Calculated properties

Calculations on the (010) La2CdSi surface [Amm2] (9.1 Å slab) with PBE+D3(BJ) yield a DOS near E_F (about ±0.2 eV) of 1.195 states/eV per atom.
With GGA-PBEsol, we obtain for the (100) AlCu surface [C2/m] (3.8 Å slab) a DOS near E_F (about ±0.2 eV) of 0.514 states/eV per atom.